Be2CuO4Sc in No. 164 | r2SCAN | ΔEf -2.63 eV per atom
Y2Bi12PtRuO24 in P-1 | r2SCAN | calculated VBM–CBM gap 0.82 eV
Be8CaN6 in No. 139 | r2SCAN | calculated density 2.52 g cm⁻³ | E_coh 5.17 eV per atom
MnO6Ti2 in No. 136 | r²SCAN+U | bulk elastic modulus 236 GPa
Al4Cd2Cr3Te12 in No. 12 | r²SCAN+rVV10 (remark: the magnetic order is undecided) | maximum on-site magnetic moment 3.42 Bohr magnetons | spontaneous magnetization 0.18 T | magnitude of the spin polarization at the Fermi level 100 % | magnetic energy difference ΔE = E_other − EFM (lowest-energy other order) 2 meV per magnetic atom
AcRhSi3 in I4mm, (110) surface | r2SCAN | surface formation energy 1.16 J/m²
Al2NaP3Sn in No. 160 | r²SCAN+rVV10 | magnetic moment per atom 0.00 Bohr magnetons per atom
Al2Li2O5V in No. 12 | r²SCAN+U | ΔEf -2.83 eV per atom
BaNb3Te3 in No. 11 | r²SCAN+rVV10 | calculated density 6.85 g cm⁻³ | energy above the lowest-energy combination of other phases -13 meV/atom | E_coh 5.17 eV per atom | DOS(EF) 0.36 per eV per atom
Ge20Sb3I4 in Pm-3n | r²SCAN+rVV10 | shear modulus 43 GPa | Young's modulus E 106 GPa
N4ScWY in No. 62 | r2SCAN | calculated density 6.20 g cm⁻³ | energy above the lowest-energy combination of other phases -9 meV/atom | E_coh 6.54 eV per atom
hexagonal diamond Si(0001) surface in No. 194 | r2SCAN | surface formation energy 1.80 J/m² [lab value: Si (Fd-3m): surface energy = 1.24 J/m² (single crystal, solid-vapour)]
Ba10Cu2Nb15O50Rb3 in No. 10 | r2SCAN | ΔEf -2.95 eV per atom
Sr2TaAs3O12 in P-31m | HSE06 | ΔEf -2.12 eV per atom
IrB2H in P2/c | r2SCAN | bulk elastic modulus 53 GPa
Ge3MnV2Zr3 in No. 59 | r2SCAN | calculated density 6.96 g cm⁻³ | energy above the lowest-energy combination of other phases 10 meV/atom | E_coh 5.32 eV per atom | DOS(EF) 0.38 per eV per atom
Al3MoZr2 in No. 123 | r2SCAN | maximum on-site magnetic moment 0.91 Bohr magnetons | spontaneous magnetization 0.00 T | magnitude of the spin polarization at the Fermi level 0.00 % | magnetic energy difference ΔE = E_other − EFM (lowest-energy other order) -31 meV per magnetic atom
Hg2InLiS4(110) surface in No. 31 | r²SCAN+rVV10 | surface formation energy 0.36 J/m²
AlNi3Pt4 in No. 123 | r2SCAN | volume 13.3 Å³/atom
Mn2Rh3Bi in P-3m1, (0001) surface | r2SCAN | surface formation energy 1.32 J/m²
CaHf2N2 in No. 166 | r2SCAN | magnetic moment per atom 0.00 Bohr magnetons per atom
AlCdLiMg2S5(150) surface in No. 5 | r²SCAN+rVV10 | surface formation energy 0.78 J/m²
AcBa4In2O10Sn in No. 123 | r2SCAN | volume 17.0 Å³/atom
N24NaSi12TiW5 in No. 25 | r²SCAN+rVV10 | bulk elastic modulus 105 GPa